Calculated properties

Cs3LaTm2Se6 in C2/m by r2SCAN+rVV10 => electron density of states mass 1.2 m_e, effective density of conduction states at 300 K 3.3e+19 per cm³, distance to the next conduction band 0.47 eV, hole mass 0.90 m_e, hole density of states mass 1.6 m_e, effective density of valence states at 300 K 5.2e+19 per cm³
KTaS5 in P21/c by r2SCAN meta-GGA => electron density of states mass 2.4 m_e, effective density of conduction states at 300 K 9.2e+19 per cm³, distance to the next conduction band 0.00 eV, hole mass 2.5 m_e, hole density of states mass 5.7 m_e, effective density of valence states at 300 K 3.4e+20 per cm³
monoclinic Pd2CdNa2O6 in C2/m by r2SCAN meta-GGA => electron density of states mass 3.4 m_e, effective density of conduction states at 300 K 1.5e+20 per cm³, distance to the next conduction band 0.26 eV, hole mass 3.1 m_e, hole density of states mass 5.2 m_e, effective density of valence states at 300 K 3e+20 per cm³
rhombohedral HoRbSe2 in R-3m by r2SCAN+rVV10 => electron density of states mass 1.3 m_e, effective density of conduction states at 300 K 3.7e+19 per cm³, distance to the next conduction band 2.45 eV, hole mass 0.69 m_e, hole density of states mass 1.4 m_e, effective density of valence states at 300 K 4.2e+19 per cm³
cubic Fr2NaCmF6 in Fm-3m by r2SCAN meta-GGA => electron density of states mass 26 m_e, effective density of conduction states at 300 K 3.3e+21 per cm³, distance to the next conduction band of its spin 0.28 eV, distance to the conduction bottom of the other spin 0.11 eV, hole density of states mass 34 m_e, effective density of valence states at 300 K 5.1e+21 per cm³
orthorhombic CdAg2SiTe2Se2 in Fmm2 by r2SCAN+rVV10 => electron density of states mass 0.11 m_e, effective density of conduction states at 300 K 9.2e+17 per cm³, distance to the next conduction band 1.35 eV, hole mass 0.62 m_e, hole density of states mass 1.1 m_e, effective density of valence states at 300 K 3.1e+19 per cm³
Sr3Sn2 in P43212 by r2SCAN meta-GGA => electron density of states mass 1.2 m_e, effective density of conduction states at 300 K 3.3e+19 per cm³, distance to the next conduction band 0.19 eV, hole mass 1.2 m_e, hole density of states mass 3.3 m_e, effective density of valence states at 300 K 1.5e+20 per cm³
hexagonal SnCuTb3Se7 in P6_3 by r2SCAN meta-GGA => electron density of states mass 0.97 m_e, effective density of conduction states at 300 K 2.4e+19 per cm³, distance to the next conduction band 0.43 eV, hole mass 0.96 m_e, hole density of states mass 1.6 m_e, effective density of valence states at 300 K 5.1e+19 per cm³
trigonal MgPb2Cs3Br9 in P-3m1 by r2SCAN+rVV10 => electron density of states mass 0.38 m_e, effective density of conduction states at 300 K 5.8e+18 per cm³, distance to the next conduction band 0.55 eV, hole mass 1.1 m_e, hole density of states mass 3.4 m_e, effective density of valence states at 300 K 1.6e+20 per cm³
triclinic AlHgBr4 in P-1 by r2SCAN+rVV10 => electron density of states mass 1.2 m_e, effective density of conduction states at 300 K 3.5e+19 per cm³, distance to the next conduction band 2.26 eV, hole mass 3.0 m_e, hole density of states mass 7.1 m_e, effective density of valence states at 300 K 4.7e+20 per cm³
Na2UF6 in Immm by r2SCAN+U => electron density of states mass 37 m_e, effective density of conduction states at 300 K 5.7e+21 per cm³, distance to the next conduction band of its spin 0.05 eV, hole density of states mass 39 m_e, effective density of valence states at 300 K 6e+21 per cm³, distance to the next valence band of its spin 0.19 eV
monoclinic Cs3SrAs2O8 in C2/m by r2SCAN meta-GGA => electron density of states mass 4.6 m_e, effective density of conduction states at 300 K 2.5e+20 per cm³, distance to the next conduction band of its spin 3.93 eV, distance to the conduction bottom of the other spin 3.71 eV, hole mass 7.0 m_e, hole density of states mass 5.9 m_e
orthorhombic Lu(CO3)(OH) in P2_12_12_1 by r2SCAN meta-GGA => electron density of states mass 7.5 m_e, effective density of conduction states at 300 K 5.2e+20 per cm³, distance to the next conduction band 0.00 eV, hole mass 4.1 m_e, hole density of states mass 8.4 m_e, effective density of valence states at 300 K 6.1e+20 per cm³
orthorhombic DyLiO2 in Pnma by r2SCAN meta-GGA => electron density of states mass 1.3 m_e, effective density of conduction states at 300 K 3.8e+19 per cm³, distance to the next conduction band 0.00 eV, hole mass 3.9 m_e, hole density of states mass 8.2 m_e, effective density of valence states at 300 K 5.9e+20 per cm³
tetragonal CoRbBr4 in I4_1/amd by r2SCAN+U+rVV10 => electron density of states mass 12 m_e, effective density of conduction states at 300 K 1e+21 per cm³, distance to the next conduction band of its spin 0.16 eV, hole mass 5.2 m_e, hole density of states mass 7.1 m_e, effective density of valence states at 300 K 4.8e+20 per cm³
CsBS3O11 in P21/c by r2SCAN meta-GGA => electron density of states mass 0.77 m_e, effective density of conduction states at 300 K 1.7e+19 per cm³, distance to the next conduction band 0.40 eV, hole density of states mass 24 m_e, effective density of valence states at 300 K 3e+21 per cm³, distance to the next valence band 0.00 eV
Ba3SiO5 in I4/mcm by r2SCAN meta-GGA => electron density of states mass 3.1 m_e, effective density of conduction states at 300 K 1.4e+20 per cm³, distance to the next conduction band 0.64 eV, hole mass 1.4 m_e, hole density of states mass 6.6 m_e, effective density of valence states at 300 K 4.3e+20 per cm³
HgInGaTe4 in I-4 by r2SCAN+rVV10 => electron density of states mass 0.12 m_e, effective density of conduction states at 300 K 1e+18 per cm³, distance to the next conduction band 0.52 eV, hole mass 0.48 m_e, hole density of states mass 1.1 m_e, effective density of valence states at 300 K 3e+19 per cm³
monoclinic Fe2BiCl8 in C2/m by r2SCAN+U+rVV10 => electron density of states mass 7.1 m_e, effective density of conduction states at 300 K 4.7e+20 per cm³, distance to the next conduction band of its spin 1.66 eV, hole mass 7.7 m_e, hole density of states mass 9.7 m_e, effective density of valence states at 300 K 7.6e+20 per cm³
CaBiRuO6 in P-31c by r2SCAN meta-GGA => electron density of states mass 2.2 m_e, effective density of conduction states at 300 K 8e+19 per cm³, distance to the next conduction band of its spin 0.00 eV, hole mass 2.9 m_e, hole density of states mass 4.4 m_e, effective density of valence states at 300 K 2.3e+20 per cm³
trigonal PaS2O8Cl in P-3m1 by r2SCAN meta-GGA => electron density of states mass 7.1 m_e, effective density of conduction states at 300 K 4.7e+20 per cm³, distance to the next conduction band 0.04 eV, hole mass 3.6 m_e, hole density of states mass 6.9 m_e, effective density of valence states at 300 K 4.6e+20 per cm³
monoclinic SrPuP2O8 in C2/m by r2SCAN meta-GGA => electron density of states mass 20 m_e, effective density of conduction states at 300 K 2.3e+21 per cm³, distance to the next conduction band of its spin 0.53 eV, distance to the conduction bottom of the other spin 0.92 eV, hole mass 12 m_e, hole density of states mass 11 m_e
monoclinic Ga2Ba4O7 in P2_1/c by r2SCAN meta-GGA => electron density of states mass 0.42 m_e, effective density of conduction states at 300 K 6.8e+18 per cm³, distance to the next conduction band 0.46 eV, hole mass 7.9 m_e, hole density of states mass 7.3 m_e, effective density of valence states at 300 K 4.9e+20 per cm³
Zr2ON2 in C2 by r2SCAN meta-GGA => electron density of states mass 4.0 m_e, effective density of conduction states at 300 K 2e+20 per cm³, distance to the next conduction band 0.05 eV, hole mass 2.8 m_e, hole density of states mass 7.0 m_e, effective density of valence states at 300 K 4.6e+20 per cm³
Tl(SO4)(OH) in P1 by r2SCAN meta-GGA => electron density of states mass 0.52 m_e, effective density of conduction states at 300 K 9.5e+18 per cm³, distance to the next conduction band 2.66 eV, hole mass 4.5 m_e, hole density of states mass 6.2 m_e, effective density of valence states at 300 K 3.8e+20 per cm³
rhombohedral K3B12H12Cl in R-3m by r2SCAN meta-GGA => electron density of states mass 0.46 m_e, effective density of conduction states at 300 K 8e+18 per cm³, distance to the next conduction band 0.66 eV, hole mass 3.8 m_e, hole density of states mass 8.0 m_e, effective density of valence states at 300 K 5.7e+20 per cm³
triclinic WCeBa2O6 in P-1 by r2SCAN+U => electron density of states mass 1.9 m_e, effective density of conduction states at 300 K 6.4e+19 per cm³, distance to the next conduction band of its spin 0.10 eV, hole density of states mass 38 m_e, effective density of valence states at 300 K 5.8e+21 per cm³, distance to the next valence band of its spin 0.74 eV
monoclinic ZrPuCa2N4 in P2/m by r2SCAN meta-GGA => electron density of states mass 0.62 m_e, effective density of conduction states at 300 K 1.2e+19 per cm³, distance to the next conduction band of its spin 0.00 eV, hole mass 1.1 m_e, hole density of states mass 1.2 m_e, effective density of valence states at 300 K 3.4e+19 per cm³
monoclinic PbCs2I4 in C2/m by r2SCAN+rVV10 => electron density of states mass 1.5 m_e, effective density of conduction states at 300 K 4.6e+19 per cm³, distance to the next conduction band 0.85 eV, hole mass 1.4 m_e, hole density of states mass 4.3 m_e, effective density of valence states at 300 K 2.3e+20 per cm³
La3Ga2CrO9 in P-3m1 by r2SCAN+U => electron density of states mass 1.0 m_e, effective density of conduction states at 300 K 2.5e+19 per cm³, distance to the next conduction band of its spin 0.00 eV, hole mass 4.4 m_e, hole density of states mass 5.5 m_e, effective density of valence states at 300 K 3.3e+20 per cm³
FrBaTaS4 in P21/m by r2SCAN+rVV10 => electron density of states mass 5.4 m_e, effective density of conduction states at 300 K 3.1e+20 per cm³, distance to the next conduction band 0.00 eV, hole mass 1.6 m_e, hole density of states mass 2.9 m_e, effective density of valence states at 300 K 1.2e+20 per cm³
Tb3CuSiSe7 in P63 by r2SCAN meta-GGA => electron density of states mass 1.1 m_e, effective density of conduction states at 300 K 2.8e+19 per cm³, distance to the next conduction band 0.46 eV, hole mass 1.0 m_e, hole density of states mass 1.9 m_e, effective density of valence states at 300 K 6.5e+19 per cm³